{"formula": "Na3LiS4", "sg": "P-3m1", "xc": "mBJ", "mean electron mass [m_e]": 0.68}
{"formula": "TaCu", "sg": "R-3m", "xc": "DFT (PBE)", "volume [Å³/atom]": 15.6}
{"formula": "TaWGa6", "sg": "C2/m", "xc": "SevenNet-l3i5 (machine-learned potential)", "volume [Å³/atom]": 15.5}
{"formula": "Ru5Rh", "sg": "Pmm2", "case": "biaxially strained by -1% in the (001) plane", "xc": "PET-OMat-S (machine-learned potential)", "volume [Å³/atom]": 13.6}
{"formula": "CaMg2PBi", "sg": "P3m1", "xc": "DFT-LDA", "volume [Å³/atom]": 24.4}
{"formula": "PbCdTe2", "sg": "P4/mmm", "case": "P = 1.5 GPa", "xc": "DFT (PBE)", "density of states within about 0.2 eV of the Fermi level [states/eV per atom]": 0.227, "mean Fermi velocity [10⁵ m/s]": 5.187}
{"formula": "Hf2S3Se", "sg": "P3m1", "case": "[0001]–[11-20] shear strain: +3.38%", "xc": "PBE+D3(BJ)", "hole mass (harmonic mean over directions) [m_e]": 0.304, "energy relative to the unstrained cell [meV/atom]": 0.678, "shear stress [GPa]": 0.269}
{"formula": "A15 Cr3Si", "xc": "DFT (PBEsol)", "density of states within about 0.2 eV of the Fermi level [states/eV per atom]": 0.690}
{"formula": "Pb2SnI6", "sg": "P-3m1", "case": "-1.5% biaxial strain in the (0001) plane", "xc": "rVV10", "energy relative to the unstrained cell [meV/atom]": 1.757, "mean in-plane stress, positive in tension [GPa]": -0.445}
{"formula": "VPt2S3Se3", "sg": "P3m1", "xc": "DFT (PBEsol)", "net moment [μB/atom]": 0.13}
{"formula": "zinc-blende AlP", "sg": "F-43m", "case": "-3% uniaxial strain along [110]", "xc": "PET-OMat-S (machine-learned potential)", "volume [Å³/atom]": 20.6}
{"formula": "Cr4Cu3O8", "sg": "P-1", "xc": "PBE+U", "largest spin moment on one atom [μB]": 3.600}
{"formula": "InAlPAs", "sg": "Pm", "case": "on the lattice of InGaPAs", "xc": "DFT (PBEsol)", "theoretical smallest direct gap [eV]": 1.015}
{"formula": "Cr5Te8", "sg": "C2/m", "xc": "DFT-LDA", "lattice constant a [Å]": 11.20, "lattice constant b [Å]": 7.718, "lattice constant c [Å]": 8.706, "density [g/cm³]": 7.364, "mean distance to the nearest neighbour [Å]": 2.633, "β of the conventional cell [°]": 129.9}
{"formula": "Au3CuSn4", "sg": "P2/m", "case": "-1% strain applied along the [001] axis", "xc": "DFT (PBEsol)", "theoretical band gap [eV]": 0.00}
{"formula": "GeSi2N4", "sg": "Pm", "case": "biaxially strained by +3% in the (001) plane", "xc": "DFT (PBEsol)", "volume [Å³/atom]": 11.5}